compound & space group & case & functional & remark & result \\
\hline
cubic Mg$_{3}$Ir$_{3}$Si$_{8}$ (magnesium iridium silicide) & F$\bar{4}$3m & (100) surface, top layer 2 Mg, then 2 Si & DFT-r2SCAN & - & electron work function 3.56 eV \\
cubic Li$_{3}$TlTiS$_{4}$ (lithium thallium titanium sulfide) & P$\bar{4}$3m & point defect V$_{Ti}$ & r2SCAN+rVV10 with HSE06 band edges & further charges may be stable & emission FWHM at room temperature for electron capture in charge state +1 0.49 eV \\
orthorhombic Rh$_{6}$Zn$_{5}$Si (rhodium zinc silicide) & Immm & (100) surface, top layer Rh$_{6}$Zn$_{5}$Si, then Rh$_{6}$Zn$_{5}$Si & DFT-r2SCAN & - & mean tensile surface stress (τ$_{11}$ + τ$_{22}$)/2 2.4 N/m \\
A-type yttrium(III) oxide & P$\bar{3}$m1 & (0001) surface, top layer O, then Y & DFT-r2SCAN & - & mean tensile surface stress (τ$_{11}$ + τ$_{22}$)/2 4.3 N/m \\
zinc-blende gallium(III) arsenide & F$\bar{4}$3m & (Zn$_{Ga}$ + V$_{Ga}$) complex & DFT-HSE06 & Zn_Ga–v_Ga(0) can rearrange into a lower defect; the host may rearrange around Zn_Ga–v_Ga(0); the host may rearrange around Zn_Ga–v_Ga(-1); Zn_Ga–v_Ga can rearrange into a lower defect & acceptor ionization energy (0/−1) 0.31 eV; E$_{CBM}$ - E(0/−1) 1.04 eV \\
Mg0.875Zn0.125SiP2 & I-42d & random alloy & DFT-r2SCAN & - & E$_{form}$ -0.51 eV/atom \\
double perovskite Sr$_{2}$LuIrO$_{6}$ & - & (010) surface, top layer O, then O and Sr & DFT-r2SCAN & - & displacement of surface oxygen atoms away from the middle of the slab -0.35 Å \\
CuAl2-type Zr$_{2}$Fe & - & (110) surface, top layer half a plane of Zr, then Zr & DFT-r2SCAN & - & surface energy per unit area 1.81 J/m² \\
tetragonal Sc$_{5}$SiSe$_{4}$ & I4/m & (110) surface, top layer Se, then Sc and Se & DFT-r2SCAN & - & mean tensile surface stress (τ$_{11}$ + τ$_{22}$)/2 1.1 N/m \\
Sr0.35Ca0.65WO4 & I41/a & random alloy & DFT-r2SCAN & - & E$_{form}$ -2.88 eV/atom \\
Cu2ZrTe2Se & C2/m & (100) surface, ending in Cu over TeSe, from the bulk band edges & DFT-r2SCAN & - & ionization energy 4.57 eV \\
monoclinic Gd$_{2}$Ti$_{2}$O$_{7}$ (gadolinium titanate) & C2/m & (111) surface, top layer O, then GdO, from the bulk band edges & DFT-r2SCAN & - & electron affinity (EA) 2.09 eV \\